PBE gives the ordered CdS₀.₅Se₀.₅(11-20) surface [R-3m] (film thickness 8.0 Å) a specific surface energy of 0.4 J m-2.
r2SCAN+D4 predicts that the KAg₂AsO₄(100) surface [I-42m] (film thickness 5.9 Å) has a specific surface energy of 0.5 J m-2.
PBE gives the (001) surface of HfTiO4 [P2/c] (10.1 Å film) (remark: doubtful: it includes the strain energy of another functional's geometry) a specific surface energy of 1.0 J m-2.
PET-OMAD-S (machine-learned potential) predicts that the ordered HgSe₀.₅Te₀.₅(11-20) surface [P3m1] (film thickness 4.4 Å) has a specific surface energy of 0.1 J m-2.
PW91 predicts that the EuPd₂Si₂(100) surface [I4/mmm] (film thickness 4.2 Å) (remark: doubtful: it includes the strain energy of another functional's geometry) has a specific surface energy of 1.1 J m-2.
PET-OMat-S (machine-learned potential) predicts that the NbAs(110) surface [I4₁md] (film thickness 6.1 Å) has a specific surface energy of 1.8 J m-2.
PBE gives the TiGeSi(001) surface [C2/c] (film thickness 4.3 Å) a specific surface energy of 1.5 J m-2.
Stillinger-Weber (force field) predicts that the HgZnSSe(11-20) surface [R3m] (film thickness 8.1 Å) has a specific surface energy of 0.8 J m-2.
PET-OMat-S (machine-learned potential) predicts that the AgCu(11-20) surface [P3m1] (film thickness 5.5 Å) has a specific surface energy of 1.0 J m-2.
MACE-MPA-0 (machine-learned potential) gives the Al₂NP(11-20) surface [R3m] (film thickness 7.0 Å) a specific surface energy of 0.6 J m-2.
PET-MAD-S 1.6 (machine-learned potential) predicts that the (100) surface of HfTiN [Pmn21] (6.3 Å film) has a specific surface energy of 2.6 J m-2.
r²SCAN gives the (100) surface of Ni3IrGe2Si2 [I4mm] (11.6 Å film) (remark: doubtful: it includes the strain energy of another functional's geometry) a specific surface energy of 1.1 J m-2.
PET-OMat-S (machine-learned potential) gives the ordered NiS₀.₅Se₀.₅(11-20) surface [P-6m2] (film thickness 3.6 Å) a specific surface energy of 0.1 J m-2.
MACE-MPA-0 (machine-learned potential) gives the orthorhombic Cd₂SnO₄(010) surface (film thickness 14.9 Å) a specific surface energy of 0.8 J m-2.
PET-OMAD-S (machine-learned potential) predicts that the (100) surface of Al3PAs2 [I-4m2] (8.0 Å film) has a specific surface energy of 0.8 J m-2.
PBE predicts that the ZnLa₂P₂Te(11-20) surface [P-6m2] (film thickness 9.2 Å) has a specific surface energy of 0.6 J m-2.